Simulation summary

elemental silicon, B–Fe complex (B_Si–Feᵢ), charge state 0, C_3v symmetry / HSE06 at r²SCAN's lattice (remark: further local modes may be missing) / mean distance from B to 4 Si neighbours (for the defect's B, 64-site cell, one k-point) 2.118 Å